Computed values

Zn3RhCa2 (space group R-3m) by DFT (PBEsol) -> density of states within about 0.4 eV of the Fermi energy 0.585 states/eV per atom
FeNb2Ta3 (space group Cmmm), neutral Ta-on-Nb antisite defect, cell size N_atoms = 24 by DFT (r2SCAN) -> density of states within about 0.4 eV of the Fermi energy 1.034 states/eV per atom, near-EF spin polarization 7.14 %, largest local magnetic moment (spin contribution) 1.885 Bohr magnetons
AlZnCu4 (space group C2/m), Cd substituting for Zn, sublattice concentration 1/6 by r2SCAN+rVV10 (remark: doubtful) -> density of states within about 0.4 eV of the Fermi energy 0.254 states/eV per atom
Ti3Zr5N8 (space group Cmm2), neutral Ti monovacancy (site 1 of 2), cell size N_atoms = 32 by DFT (PBEsol) -> density of states within about 0.4 eV of the Fermi energy 0.330 states/eV per atom
GaZr2N (space group P63/mmc) by DFT (PBEsol) -> density of states within about 0.4 eV of the Fermi energy 0.355 states/eV per atom
Pd3RhAs8 (space group R-3), Au substituting for Pd, sublattice concentration 1/6 by hybrid DFT (HSE06) -> density of states within about 0.4 eV of the Fermi energy 0.209 states/eV per atom
Mo2Ta2S5Se3 (space group P3m1), Sb substituting for Ta (next to 3 S and 3 Se), sublattice concentration 1/6 by MS1 -> density of states within about 0.4 eV of the Fermi energy 0.321 states/eV per atom
TaZr3C2N2 (space group R-3m), neutral N-on-C antisite defect, cell size N_atoms = 32 by hybrid DFT (HSE06) -> density of states within about 0.4 eV of the Fermi energy 0.254 states/eV per atom
K2NbRuO6 (space group Fm-3m), neutral C interstitial, 30-atom cell by DFT (r2SCAN) -> density of states within about 0.4 eV of the Fermi energy 0.429 states/eV per atom
Ti3Sn (space group Pm-3n), Cd substituting for Sn, 1 in 8 by hybrid DFT (HSE06) -> density of states within about 0.4 eV of the Fermi energy 1.075 states/eV per atom
YLaSbO2 (space group I4mm), neutral B interstitial, cell size N_atoms = 25 by DFT (PBEsol) -> density of states within about 0.4 eV of the Fermi energy 0.114 states/eV per atom
Pd2LaMg (space group R-3m) by DFT (PBEsol) -> density of states within about 0.4 eV of the Fermi energy 0.473 states/eV per atom
Co3RuSi8 (space group Fmmm) by DFT (r2SCAN) -> density of states within about 0.4 eV of the Fermi energy 0.410 states/eV per atom
Ga2Rh2Y (space group Cmme), Al substituting for Ga (4-fold site), sublattice concentration 1/12 by hybrid DFT (HSE06) -> density of states within about 0.4 eV of the Fermi energy 0.391 states/eV per atom
1T-vanadium diselenide by LAK -> density of states within about 0.4 eV of the Fermi energy 0.511 states/eV per atom, near-EF spin polarization 79.85 %, largest local magnetic moment (spin contribution) 1.331 Bohr magnetons
Co3YLa7 (space group P3) by hybrid DFT (HSE06) -> density of states within about 0.4 eV of the Fermi energy 0.898 states/eV per atom